HISS gives interstitial hydrogen close to the interface of a-HfO2 on 1L WS2 (0.4 Å into the monolayer WS2 from interface 1, bonded to 1 O at charge +1, bonded to 1 Hf at charge -1) (remark: one site in one model; one charge is only metastable; the same calculation in HSE06 missed its lab check) a thermodynamic charge transition level ε(+1/0) relative to the valence band maximum of monolayer WS2 of 4.24 eV.